- AlCu$_2$Ti (space group Fm$\bar{3}$m), Re dopant on a Cu site, 12.5% Re doping: r2SCAN unit cell dimension a 6.012 Å, avg. dopant–NN distance (8 neighbors) 2.620 Å, volumetric strain based on volume per atom 1.583 %
- TaZr$_3$S$_8$ (space group R$\bar{3}$m), 2D slab, layer count 3: rVV10 cleavage energy 0.4 J m⁻²
- Ag$_2$Cr$_2$SbS$_6$ (space group C2/m): LDA (remark: doubtful: it includes the strain energy of another functional's geometry) ΔH$_f$ -0.4 eV per atom
- Ni$_2$Co$_4$Ru (space group I4mm): r2SCAN density of states N(E) averaged over approximately E$_F$ ± 0.4 eV 1.004 states/eV per atom, spin polarization around the Fermi energy -49.52 %, maximum atom-resolved spin moment 1.989 Bohr magnetons